Calculated properties

| formula | symmetry | case | functional | remark | result | experimental value |
|---|---|---|---|---|---|---|
| HfZrN2 | P-6m2 | uniaxially strained by +3.6% along [0001] | vdW-DF-C09 | - | density of states within about 0.2 eV of the Fermi energy 0.328 states/eV per atom; strain energy 23.69 meV atom⁻¹; tension-positive uniaxial stress 16.81 GPa | - |
| Al5N2P2As | I-4m2 | - | PBEsol | - | enthalpy of formation -0.64 eV/atom | - |
| Hf3V2N5 | R-3m | - | PBEsol | - | a 3.099 angstrom; length of lattice vector c 36.88 angstrom; mass density 11.49 g/cm³; mean NN distance 2.151 angstrom; minimum first-shell coordination distance d_min of N 2.110 angstrom; longest N–neighbour distance in the first coordination sphere 2.242 angstrom | - |
| CdCrSe2 | R3m | +1% uniaxial strain along [11-20] | SevenNet-0 (machine-learned potential) | - | strain energy 0.180 meV atom⁻¹; tension-positive uniaxial stress 0.205 GPa | - |
| Zn2GaAl3O8 | R-3m | - | HSE06 | - | calculated Eg 5.48 eV | - |
| ZrPtSi4 | Amm2 | - | PBEsol | - | volume 15.2 A^3/atom | - |
| YAlO3 | Imma | [100] axis strained by -2.25%, remaining dimensions unchanged | r2SCAN | - | calculated Eg 4.97 eV | - |
| AlH2F | P4/mmm | - | SCAN | - | calculated Eg 3.07 eV | - |
| HfTi2NbSi4 | Pmmm | - | optB86b-vdW | doubtful: it includes the strain energy of another functional's geometry | enthalpy of formation -0.46 eV/atom | - |
| LaYO3 | P3m1 | (10-10)-plane biaxial strain: +1.5% | WC | - | strain energy 2.291 meV atom⁻¹; average in-plane stress (tensile positive) 1.616 GPa | - |
| Cs2IBr | Fm-3m | (001)-plane biaxial strain: +0.8% | SevenNet-0 (machine-learned potential) | - | strain energy 0.305 meV atom⁻¹; average in-plane stress (tensile positive) 0.132 GPa | - |
| GaAl2AsSb2 | Pm | [010]–[100] shear strain: +0.75% | GW (G0W0 from PBEsol) | - | calculated lowest direct bandgap 1.014 eV | - |
| PbCdSSe | P3m1 | cell parameters taken from PbZnSSe | GLLB-SC | - | directionally averaged hole effective mass (harmonic mean) 0.395 mₑ | - |
| Ag3AlGa2S3Se3 | Cm | - | rVV10 | - | density of states within about 0.4 eV of the Fermi energy 0.483 states/eV per atom | - |
| Eu5Ge2Bi2 | Cmce | - | PBE+U | - | volume 33.5 A^3/atom | - |
| Ba2TiMoO6 | P4/mmm | uniaxially strained by -3.6% along [110] | PBEsol | - | calculated Eg 0.00 eV | - |
| Mg2Bi | I4/mmm | - | PBE+D3(BJ)+SOC | - | density of states within about 0.2 eV of the Fermi energy 0.438 states/eV per atom; Fermi velocity averaged over the Fermi surface 8.626 10⁵ m/s | - |
| LaYSc2O6 | P4/mmm | - | SevenNet-0 (machine-learned potential) | - | enthalpy of formation -3.24 eV/atom | - |
| In4GaAlP6 | Cm | +1.5% uniaxial strain along [100] | PBE | - | average electron effective mass 0.07 mₑ | - |
| LiRh2As | Fm-3m | at 3 GPa | PET-OMat-S (machine-learned potential) | - | volume 12.8 A^3/atom | - |
| KBr | Fm-3m | cell parameters taken from KI | PBEsol | - | polycrystalline Poisson's ratio ν (Hill average) 0.133; polycrystalline P-wave velocity 2.180 km s⁻¹; vt (polycrystal) 1.418 km s⁻¹; Debye temperature (elastic) 132.2 K | unstrained KBr (Fm-3m): Poisson's ratio 0.28 (polycrystal, 298 K), Debye temperature 172 K (from elastic constants); unstrained KBr (NaCl structure, Fm-3m): longitudinal speed of sound 3.032 km/s (polycrystal, derived from elastic constants and density, VRH average); unstrained KBr (rock salt, Fm-3m): transverse speed of sound 1.696 km/s (single crystal, 300 K, Hill average of single-crystal constants, ultrasonic pulse) |
| Sc2O3 | R-3c | pressure: 4 GPa | r2SCAN | - | average electron effective mass 1.69 mₑ | - |
| ScInN2 | Pna2_1 | - | PBE | - | mass density 5.108 g/cm³; mean NN distance 2.127 angstrom; a 6.167 angstrom; lattice parameter b 7.105 angstrom; length of lattice vector c 5.573 angstrom; average nearest-neighbor distance at the 4-coordinate In site 2.192 angstrom | - |
| CdSO4 | Cmcm | cell parameters taken from CaSO4 | PBEsol | - | static εr 11.1 | - |
| wurtzite MgTe | - | - | PBE+D3(BJ) | - | directionally averaged hole effective mass (harmonic mean) 0.464 mₑ | - |
| CoWP | Pnma | - | PBE | - | longest W–neighbour distance in the first coordination sphere 3.094 angstrom | - |
| HfZr2SiO8 | I-4 | - | MACE-MPA-0 (machine-learned potential) | - | min. optical phonon freq. at Γ (imag. as negative) 92.49 cm^-1 | - |
| CrW3C2N2 | Fmm2 | (001)-plane biaxial strain: +1.2% | PBEsol | - | longest N–neighbour distance in the first coordination sphere 2.199 angstrom; strain perpendicular to the (001) plane -0.650 % | - |
| RbBF4 | Cmcm | - | PBEsol | - | min. optical phonon freq. at Γ (imag. as negative) 22.65 cm^-1; mean high-frequency relative permittivity 1.729; n_avg (long-wavelength limit, mean over directions) 1.315 | RbBF4 (Pnma): refractive index 1.333 (at 589 nm) |
| BaCaYAsO6 | F-43m | - | r2SCAN | - | calculated lowest direct bandgap 4.071 eV | - |
| Co2B | I4/mcm | cell parameters taken from Mo2B | PBEsol | - | magnetic moment per atom 0.90 Bohr magnetons per atom | unstrained Co2B (Al2Cu type, I4/mcm): saturation moment per atom 0.507 μB (bulk magnetic measurements) |
| SrTi2SnO6 | P4/mmm | - | PBEsol | without LO-TO splitting | ω_max(Γ) 789 cm^-1 | - |